DFT results

| Formula | Symmetry | Case | Theory | Remark | Defect formation energy [eV] |
|---|---|---|---|---|---|
| TaSiC2 | R3m | neutral Ta vacancy, 28-atom cell, from the pure elements | r2SCAN meta-GGA | - | 3.39 |
| NbMoSe$_{4}$ | No. 187 | neutral niobium vacancy (VNb), 24-atom supercell, elemental reference states | rev-vdW-DF2 | - | 4.12 |
| MoB$_{2}$ | No. 194 | neutral boron vacancy (VB) (site 3 of 3), B-rich environment, 48 atoms per supercell | r2SCAN meta-GGA | doubtful | 0.69 |
| Ge$_{2}$N$_{2}$O | No. 36 | neutral oxygen self-interstitial ($\mathrm{O_{i}}$), 30-atom supercell, elemental reference states | MACE-MPA-0 (machine-learned potential) | - | 0.85 |